interstitial N at the coincidence interface of RuAl(110) with N-terminated TiN(111), area per solute 1.64 nm², supercell with 13:21 surface cells, rotation angle 11.3°, in-plane strains in TiN of 1.7% and -1.2%
functional: PBEsol
remark: the same calculation in r2SCAN missed its lab check; an idealized interface, with no sites tried inside the TiN
free-surface minus interface segregation energy per solute atom (Rice-Wang, negative = embrittling), with the solute on the TiN fracture surface: -0.04 eV

RuAl (CsCl prototype), Σ3 (112)[1-10] symmetric tilt grain boundary, Mo on Ru site, one solute per 0.87 nm² of boundary area
functional: r2SCAN
remark: not checked against measurements; the host has moments that may be an artifact
Rice-Wang strengthening energy per solute atom (positive = strengthening, negative = embrittling), solute in its most stable site on either fracture surface: -0.71 eV
work of separation with solute minus that without, per area (solute at the most stable site of either fracture surface): -0.13 J m-2
segregation energy at the free surface for the solute in its preferred site on either fracture surface, zero at a substitutional site in bulk RuAl (negative = segregates): -1.40 eV

Cu impurity at the (10-12) symmetric tilt boundary with [1-210] tilt axis in hexagonal close-packed Ru, one solute per 0.69 nm² of boundary area
functional: RPBE
remark: only its sign in r2SCAN was checked against measurements
Rice-Wang strengthening energy per solute atom (positive = strengthening, negative = embrittling), solute in its most stable site on either fracture surface: -0.82 eV

sulfur at the coincidence-lattice interface of rhodium (111) with the tantalum-terminated (0001) face of WC-type TaN, area per solute 1.00 nm², supercell with 16:13 surface cells, rotation angle 13.9°, in-plane strains in TaN of 1.5% and 1.5%
functional: RPBE
remark: the same calculation in r2SCAN missed its lab check; an idealized interface, with no sites tried inside the TaN; the conductor would break within itself first
free-surface minus interface segregation energy per solute atom (Rice-Wang, negative = embrittling), with the solute on the TaN fracture surface: -4.35 eV